[r2SCAN meta-GGA] Sr2AlO4 [I4/mmm]: mean on-site interatomic force constant (IFC) for Sr = 113 N/m, mean on-site interatomic force constant (IFC) for Al = 219 N/m, mean on-site interatomic force constant (IFC) for O = 146 N/m
[r²SCAN+rVV10 and r²SCAN] SnGe3S4 [Pm]: Fröhlich polaron constant α of conduction electrons = 0.613, electron polaron binding energy = 21 meV, electron-polaron mass m_pol = 0.56 m0, hole Fröhlich coupling constant = 0.731, binding energy of the hole polaron = 25 meV, polaron-renormalized hole effective mass = 0.76 m0
[r²SCAN+rVV10 and r²SCAN] CaSc2Te4 [P2/m]: ν of the strongest IR band = 174 cm-1, absolute infrared intensity of the most intense band = 827 km/mol, total IR intensity = 3174 km/mol, highest infrared-active longitudinal optical mode frequency = 265 cm-1
[PBEsol with spin–orbit coupling] Ag3Sb [Pmm2]: maximum phonon energy = 19 meV
[r²SCAN+U and HSE06] monazite-type LaCrO4: ν of the strongest IR band = 710 cm-1, absolute infrared intensity of the most intense band = 1255 km/mol, total IR intensity = 5726 km/mol, highest infrared-active longitudinal optical mode frequency = 940 cm-1
[r²SCAN and r²SCAN+rVV10] rhombohedral Cd5SeS4 [R3m]: static dielectric constant = 9.1
[r²SCAN+U] cubic MnSc2O4 [Fd-3m]: total magnetic moment per atom = 0.00 μB per atom
[r2SCAN meta-GGA] monoclinic SrNb2O6 [C2/m]: E_f = -3.11 eV/atom